DFT results

compound	space group	system	theory	remark	result
alpha-quartz SiO2	P3221	C on O's site next to Zr on Si's site, charge +2, C1 symmetry	RPBE at r2SCAN's lattice	-	C–O bond length at the defect 1.278 Å
Ir(111), with a quarter layer of O in fcc hollows (2×2)	-	C atom (in C5MoO5; bonded to O, and to O and Ir of the surface) of reacted Mo(CO)6 (split into C5MoO5 (on Ir and O) and CO (on Ir)), coverage 0.98 per nm²	r2SCAN+rVV10	other products may be lower	bonded C–O distance 1.26 Å; interatomic distance of the C-O bond (adsorbate to substrate) 1.27 Å; interatomic distance of the C-Ir bond (adsorbate to substrate) 2.07 Å; z − z(top heavy atom of the adsorbate-free surface) 0.8 Å
monoclinic hafnium oxide	-	Y_Hf-C_O associate, net charge 0, oxygen site of coordination number 3, defect symmetry C1	HSE06 at r2SCAN's lattice	-	C–O bond length at the defect 1.463 Å
bare Mo(110)	-	C atom (in CO; bonded to O, and to 3 Mo of the surface) of reacted COS (split into CO (on Mo) and S (on Mo)), coverage 0.89 per nm²	r2SCAN+rVV10	other products may be lower	bonded C–O distance 1.24 Å; d_min(C_ads–Mo_surf) 1.99 Å; longest adsorbate–surface C–Mo bond 2.70 Å; z − z(top heavy atom of the adsorbate-free surface) 1.5 Å
clean (0001) surface of ruthenium	-	C atom (in CO; bonded to O, and to 3 Ru of the surface) of reacted W(CO)6 (split into C5O5W (on Ru) and CO (on Ru)), surface coverage 0.99 nm⁻²	r2SCAN+rVV10	other products may be lower	bonded C–O distance 1.18 Å; d_min(C_ads–Ru_surf) 2.04 Å; longest adsorbate–surface C–Ru bond 2.22 Å; z − z(top heavy atom of the adsorbate-free surface) 1.5 Å
bare RuAl(110)	-	C atom (in C5CrO5; bonded to O and Cr, and to 2 Ru of the surface) of reacted Cr(CO)6 (split into C5CrO5 (on Al and Ru) and CO (on Al and Ru)), coverage 1.00 per nm²	r2SCAN+rVV10	other products may be lower	bonded C–O distance 1.24 Å; bonded C–Cr distance 1.95 Å; d_min(C_ads–Ru_surf) 2.10 Å; longest adsorbate–surface C–Ru bond 2.35 Å; z − z(top heavy atom of the adsorbate-free surface) 1.7 Å